First-principles data

formula, symmetry, theory, result
magnesium cadmium zinc telluride MgCd2Zn3Te6, Pmm2, PET-OMAD-S+D3(BJ) (machine-learned potential), "lowest zone-center optical phonon frequency (negative if imaginary) 27.25 1/cm; isotropic average of the lattice thermal conductivity tensor at 300 K 3.861 W/m-K; isotopically pure lattice thermal conductivity κ_pure at 300 K, averaged over x, y and z 3.946 W/m-K"
LaRu2Ga2C, P4/mmm, PET-OMAD-S (machine-learned potential), lowest zone-center optical phonon frequency (negative if imaginary) -51.51 1/cm